Within DFT (r2SCAN), ZnGa₄ (Fmmm) is found to have a reflectance (450 nm) of 92 %, a reflectance (550 nm) of 89 %, a reflectance (633 nm) of 91 % and a reflectance (650 nm) of 91 %.

Within DFT (r2SCAN), Mg3PtAg2 (P4/mmm) is found to have a width of hyperbolic range of 0.00 eV and a mean interband ε2 from 800 to 2500 nm of 31.

Within r2SCAN+U shifted to the HSE06 gap, KVCl₂F (P4/mmm) is found to have a refractive index at long wavelengths of 1.67, an electronic permittivity of 2.80, a refractive index at 589 nm of 1.69, a birefringence at long wavelengths of 0.085, a birefringence at 589 nm of 0.092 and a Abbe number of 47.

PrRhGe₃ (I4mm) was studied in DFT (r2SCAN), where its colour CIELAB (L*) equals 79, its colour CIELAB (a*) equals 3, its colour CIELAB (b*) equals 2 and its colour CIELAB (C*) equals 4.

Na₂Li₂PdO₄ (C2/m) was studied in r2SCAN+SOC, where its valence spin splitting equals 0.00 meV, its valence spin splitting coefficient α equals 0.00 eV Å, its conduction spin splitting equals 0.00 meV and its conduction spin splitting coefficient α equals 0.00 eV Å.

Within DFT (r2SCAN), CsRbCd2F6 (P4/mmm) is found to have an electron effective mass of 0.44 m_e.

SrAg2Au3 (P6/mmm) was studied in DFT (r2SCAN), where its wavelength (dip in reflectance) equals 430 nm and its reflectance (dip in reflectance) equals 37 %.

Within r2SCAN+rVV10, RbGeBrF₂ (P2₁/m) is found to have an electron density of states mass of 3.8 m_e, an effective density of conduction states at 300 K of 1.9e+20 per cm³, a distance to the next conduction band of 0.00 eV, a hole mass of 2.0 m_e, a hole density of states mass of 7.2 m_e and an effective density of valence states at 300 K of 4.8e+20 per cm³.